Calculated properties

[RPBE] Mn substitution for Si at the Σ11 (113)[1-10] symmetric tilt GB in fluorite CoSi2, one segregated atom for every 0.94 nm² of boundary (remark: not checked against measurements): segregation energy from a substitutional site in bulk CoSi2 (negative if bound) (most stable site) = -0.42 eV